Simulation summary

W monomer on Al(111) with a quarter of the first-layer atoms replaced by Si / RPBE (remark: not checked against measurements; the adatom is metastable, as it's lower once it enters or rearranges the surface; it may sink or react before it hops; the added element's arrangement is assumed) / lowest hopping diffusion barrier 1.189 eV / energy barrier for the exchange mechanism with a surface atom 0.076 eV
W monomer on Mo(110) with a quarter of the first-layer atoms replaced by Pt / RPBE (remark: not checked against measurements; the added element's arrangement is assumed) / lowest hopping diffusion barrier 1.179 eV / energy barrier for the exchange mechanism with a surface atom 0.945 eV
isolated Co adatom on Cu(100) covered with 0.25 ML of Cl / RPBE (remark: not checked against measurements; the added element's arrangement is assumed) / lowest hopping diffusion barrier 0.252 eV
a single Pt adatom on bare wurtzite ZnO(10-10) / PBEsol (remark: the same calculation in r2SCAN+rVV10 missed its lab check on barriers; the adatom is metastable, as it's lower once it enters or rearranges the surface) / lowest hopping diffusion barrier 0.295 eV / adatom migration barrier for hopping in the second most favorable direction 1.334 eV